Within HSE06 + spin-orbit coupling, hole-type charge carriers in alpha-Bi2O11Ti4 is found to have a Seebeck coefficient at 300 K (doping 1e+18 per cm³) of 644 μV/K, a Seebeck coefficient at 300 K (doping 1e+19 per cm³) of 446 μV/K, a Seebeck coefficient at 300 K (doping 1e+20 per cm³) of 248 μV/K and a Seebeck coefficient at 300 K (doping 1e+21 per cm³) of 71 μV/K.

Hole-type charge carriers in N2OSrW (P1) was studied in HSE06 + spin-orbit coupling, where its highest power factor over relaxation time (300 K) equals 13 ×10¹⁰ W/(m K² s), its highest power factor over relaxation time (600 K) equals 26 ×10¹⁰ W/(m K² s) and its highest power factor over relaxation time (900 K) equals 37 ×10¹⁰ W/(m K² s).